Calculated properties

## amorphous In-Zn oxide (In:Zn = 1:5), O atom (bonded to 2 In and 2 Zn; 2.93 Å from the defect) at interstitial H (charge -1; as a hydroxyl; nearest metals Zn at 2.3 Å, Zn at 2.3 Å, Zn at 2.6 Å, Zn at 2.7 Å and Zn at 2.9 Å)
r2SCAN results
remark: not checked against measurements; a learned potential made the glass; it may ionize in a larger cell; metals trap two of the electrons, and in HSE06 such forms are almost never as stable as charge +1; without the cell's charged background, about 0.2 eV higher per unit of positive charge; with the core hole its sign may differ
O 1s binding energy shift in the initial-state approximation, relative to the O mean in the pristine film: -0.01 eV
ΔEB(O 1s, initial state) with respect to the same site in the defect-free cell: 0.02 eV

## a-InGaZnO (In:Ga:Zn = 2:1:2), O atom (neighbours Ga at 1.79 Å (which has 4 O), In at 2.09 Å (5 O), In at 2.13 Å (5 O); 2.31 Å from the defect) at an O vacancy holding one H (charge +1; as H on metal; the missing O was bonded to 2 In, 1 Ga and 1 Zn; nearest metals Zn at 1.9 Å, In at 2.2 Å, Ga at 2.4 Å, In at 2.6 Å and Zn at 3.1 Å)
r2SCAN results
remark: not checked against measurements; a learned potential made the glass; without the cell's charged background, about 0.2 eV higher per unit of positive charge; with the core hole its sign may differ
O 1s binding energy shift in the initial-state approximation, relative to the O mean in the pristine film: 0.19 eV
ΔEB(O 1s, initial state) with respect to the same site in the defect-free cell: 0.50 eV

## a-InGaZnO4, O atom (bonded to 2 Ga and 1 Zn; 2.65 Å from the defect) at interstitial H (charge -1; as H on metal; nearest metals Zn at 1.7 Å, Zn at 1.8 Å, Ga at 3.0 Å, Ga at 3.0 Å and Zn at 3.2 Å)
r2SCAN results
remark: not checked against measurements; a learned potential made the glass; usually not the lowest form at this charge; without the cell's charged background, about 0.2 eV higher per unit of positive charge; with the core hole its sign may differ
O 1s binding energy shift in the initial-state approximation, relative to the O mean in the pristine film: 0.21 eV
ΔEB(O 1s, initial state) with respect to the same site in the defect-free cell: -0.20 eV

## a-InGaZnO (In:Ga:Zn = 3:1:2), O atom (bonded to 2 In and 1 Ga; 2.86 Å from the defect) at an O vacancy holding one H (charge +1; as H on metal; the missing O was bonded to 3 In and 1 Zn; nearest metals Zn at 2.0 Å, In at 2.2 Å, In at 2.5 Å, In at 2.5 Å and In at 3.6 Å)
r2SCAN results
remark: not checked against measurements; a learned potential made the glass; without the cell's charged background, about 0.2 eV higher per unit of positive charge; with the core hole its sign may differ
O 1s binding energy shift in the initial-state approximation, relative to the O mean in the pristine film: -0.31 eV
ΔEB(O 1s, initial state) with respect to the same site in the defect-free cell: 0.30 eV

## a-InGaZnO (In:Ga:Zn = 2:1:1), O atom (bonded to 1 In, 2 Ga and 1 Zn; 2.76 Å from the defect) at an O vacancy holding one H (charge -1; as H on metal; the missing O was bonded to 2 In and 1 Ga; nearest metals In at 1.9 Å, Ga at 2.1 Å, In at 2.3 Å, Zn at 2.7 Å and Zn at 3.2 Å)
r2SCAN results
remark: not checked against measurements; a learned potential made the glass; it may ionize in a larger cell; metals trap two of the electrons, and in HSE06 such forms are almost never as stable as charge +1; without the cell's charged background, about 0.2 eV higher per unit of positive charge; with the core hole its sign may differ
O 1s binding energy shift in the initial-state approximation, relative to the O mean in the pristine film: 0.74 eV
ΔEB(O 1s, initial state) with respect to the same site in the defect-free cell: 0.05 eV

## amorphous Ga-Zn-O with Ga:Zn = 1:1, O atom (bonded to 1 Ga and 3 Zn; 3.46 Å from the defect) at an O vacancy holding one H (charge -1; as H on metal; the missing O was bonded to 1 Ga and 3 Zn; nearest metals Ga at 1.5 Å, Zn at 1.7 Å, Zn at 1.8 Å, Zn at 2.0 Å and Ga at 3.3 Å)
r2SCAN results
remark: not checked against measurements; a learned potential made the glass; metals trap two of the electrons, and in HSE06 such forms are almost never as stable as charge +1; without the cell's charged background, about 0.2 eV higher per unit of positive charge; with the core hole its sign may differ
O 1s binding energy shift in the initial-state approximation, relative to the O mean in the pristine film: 0.19 eV
ΔEB(O 1s, initial state) with respect to the same site in the defect-free cell: 0.04 eV

## a-InGaZnO (In:Ga:Zn = 1:4:1), O atom (bonded to 2 Ga and 1 Zn; 3.28 Å from the defect) at interstitial H (charge -1; as a hydroxyl; nearest metals Ga at 2.4 Å, In at 2.4 Å, Ga at 2.6 Å, Ga at 2.7 Å and Ga at 3.3 Å)
r2SCAN results
remark: not checked against measurements; a learned potential made the glass; metals trap two of the electrons, and in HSE06 such forms are almost never as stable as charge +1; includes a lasting rearrangement of the glass; without the cell's charged background, about 0.2 eV higher per unit of positive charge; with the core hole its sign may differ
O 1s binding energy shift in the initial-state approximation, relative to the O mean in the pristine film: 0.49 eV
ΔEB(O 1s, initial state) with respect to the same site in the defect-free cell: 0.28 eV

## a-In2O3, O atom (bonded to 4 In; 2.72 Å from the defect) at an O vacancy (charge +2; the missing O was bonded to 4 In; nearest metals In at 2.1 Å, In at 2.2 Å, In at 2.9 Å, In at 3.0 Å and In at 3.9 Å)
r2SCAN results
remark: not checked against measurements; a learned potential made the glass; without the cell's charged background, about 0.2 eV higher per unit of positive charge; with the core hole its sign may differ
O 1s binding energy shift in the initial-state approximation, relative to the O mean in the pristine film: 0.62 eV
ΔEB(O 1s, initial state) with respect to the same site in the defect-free cell: 0.48 eV

## amorphous In-Ga-Zn oxide (In:Ga:Zn = 4:2:3), O atom (of a hydroxyl; neighbours In at 2.24 Å (which has 5 O), In at 2.26 Å (6 O), In at 2.32 Å (6 O); H at 0.984 Å; 0.98 Å from the defect) at interstitial H (charge -1; as a hydroxyl; nearest metals In at 2.3 Å, Zn at 2.5 Å, In at 2.6 Å, Zn at 2.8 Å and In at 2.9 Å)
r2SCAN results
remark: not checked against measurements; a learned potential made the glass; metals trap two of the electrons, and in HSE06 such forms are almost never as stable as charge +1; includes a lasting rearrangement of the glass; without the cell's charged background, about 0.2 eV higher per unit of positive charge; with the core hole its sign may differ
O 1s binding energy shift in the initial-state approximation, relative to the O mean in the pristine film: 0.67 eV
ΔEB(O 1s, initial state) with respect to the same site in the defect-free cell: 1.13 eV

## a-InGaZnO (In:Ga:Zn = 1:3:6), O atom (bonded to 1 Ga and 3 Zn; 3.04 Å from the defect) at an O vacancy holding one H (charge -1; as H on metal; the missing O was bonded to 2 Ga and 2 Zn; nearest metals Ga at 1.8 Å, Ga at 2.2 Å, Zn at 2.4 Å, Zn at 2.6 Å and Zn at 2.9 Å)
r2SCAN results
remark: not checked against measurements; a learned potential made the glass; metals trap two of the electrons, and in HSE06 such forms are almost never as stable as charge +1; without the cell's charged background, about 0.2 eV higher per unit of positive charge; with the core hole its sign may differ
O 1s binding energy shift in the initial-state approximation, relative to the O mean in the pristine film: 0.17 eV
ΔEB(O 1s, initial state) with respect to the same site in the defect-free cell: -0.04 eV

## amorphous In-Ga-Zn oxide (In:Ga:Zn = 3:1:1), O atom (bonded to 3 In and 1 Zn; 3.03 Å from the defect) at an O vacancy holding one H (charge +1; as H on metal; the missing O was bonded to 2 In, 1 Ga and 1 Zn; nearest metals Ga at 1.9 Å, In at 2.4 Å, In at 2.5 Å, Zn at 2.6 Å and In at 3.4 Å)
r2SCAN results
remark: not checked against measurements; a learned potential made the glass; without the cell's charged background, about 0.2 eV higher per unit of positive charge; with the core hole its sign may differ
O 1s binding energy shift in the initial-state approximation, relative to the O mean in the pristine film: 0.15 eV
ΔEB(O 1s, initial state) with respect to the same site in the defect-free cell: 0.13 eV

## amorphous In-Ga-Zn oxide (In:Ga:Zn = 5:1:3), O atom (bonded to 2 In and 1 Zn; 2.90 Å from the defect) at an O vacancy holding one H (charge -1; as H on metal; the missing O was bonded to 2 In, 1 Ga and 1 Zn; nearest metals In at 1.8 Å, In at 1.9 Å, In at 2.7 Å, In at 3.3 Å and Ga at 3.6 Å)
r2SCAN results
remark: not checked against measurements; a learned potential made the glass; it may ionize in a larger cell; metals trap two of the electrons, and in HSE06 such forms are almost never as stable as charge +1; without the cell's charged background, about 0.2 eV higher per unit of positive charge; with the core hole its sign may differ
O 1s binding energy shift in the initial-state approximation, relative to the O mean in the pristine film: -0.37 eV
ΔEB(O 1s, initial state) with respect to the same site in the defect-free cell: 0.39 eV

## amorphous In-Ga-Zn oxide (In:Ga:Zn = 4:1:1), O atom (bonded to 3 In; 4.00 Å from the defect) at interstitial H (charge -1; as H on metal; nearest metals In at 1.8 Å, In at 1.9 Å, Zn at 3.1 Å, In at 3.3 Å and Ga at 3.3 Å)
r2SCAN results
remark: not checked against measurements; a learned potential made the glass; usually not the lowest form at this charge; without the cell's charged background, about 0.2 eV higher per unit of positive charge; with the core hole its sign may differ
O 1s binding energy shift in the initial-state approximation, relative to the O mean in the pristine film: -0.35 eV
ΔEB(O 1s, initial state) with respect to the same site in the defect-free cell: -0.19 eV

## a-InGaZnO (In:Ga:Zn = 1:3:2), O atom (bonded to 1 In and 2 Ga; 3.41 Å from the defect) at an O vacancy holding one H (charge +1; as H on metal; the missing O was bonded to 2 In, 1 Ga and 1 Zn; nearest metals Ga at 1.7 Å, In at 2.1 Å, In at 2.6 Å, Zn at 2.6 Å and Ga at 3.7 Å)
r2SCAN results
remark: not checked against measurements; a learned potential made the glass; without the cell's charged background, about 0.2 eV higher per unit of positive charge; with the core hole its sign may differ
O 1s binding energy shift in the initial-state approximation, relative to the O mean in the pristine film: -0.14 eV
ΔEB(O 1s, initial state) with respect to the same site in the defect-free cell: 0.09 eV

## a-InGaZnO (In:Ga:Zn = 2:3:1), O atom (bonded to 2 Ga and 2 Zn; 3.97 Å from the defect) at interstitial H (charge +1; as a hydroxyl; nearest metals Ga at 2.4 Å, In at 2.4 Å, Zn at 2.5 Å, Ga at 2.6 Å and Ga at 2.9 Å)
r2SCAN results
remark: not checked against measurements; a learned potential made the glass; without the cell's charged background, about 0.2 eV higher per unit of positive charge; with the core hole its sign may differ
O 1s binding energy shift in the initial-state approximation, relative to the O mean in the pristine film: 0.75 eV
ΔEB(O 1s, initial state) with respect to the same site in the defect-free cell: 0.03 eV

## a-InGaZnO (In:Ga:Zn = 2:1:3), O atom (bonded to 2 In, 1 Ga and 1 Zn; to 1 Ga and 2 Zn without the defect; 3.49 Å from the defect) at an O vacancy (charge 0; the missing O was bonded to 1 In, 1 Ga and 2 Zn; nearest metals Ga at 1.7 Å, In at 1.9 Å, Zn at 2.0 Å, Zn at 2.6 Å and Ga at 2.8 Å)
r2SCAN results
remark: not checked against measurements; a learned potential made the glass; it may ionize in a larger cell; with the core hole its sign may differ
O 1s binding energy shift in the initial-state approximation, relative to the O mean in the pristine film: 0.13 eV
ΔEB(O 1s, initial state) with respect to the same site in the defect-free cell: -0.24 eV

## amorphous Ga-Zn oxide (Ga:Zn = 1:2), O atom (bonded to 2 Ga and 1 Zn; 2.66 Å from the defect) at interstitial H (charge +1; as a hydroxyl; nearest metals Ga at 2.4 Å, Zn at 2.4 Å, Zn at 2.4 Å, Zn at 2.7 Å and Zn at 2.9 Å)
r2SCAN results
remark: not checked against measurements; a learned potential made the glass; includes a lasting rearrangement of the glass; without the cell's charged background, about 0.2 eV higher per unit of positive charge; with the core hole its sign may differ
O 1s binding energy shift in the initial-state approximation, relative to the O mean in the pristine film: -0.01 eV
ΔEB(O 1s, initial state) with respect to the same site in the defect-free cell: 0.30 eV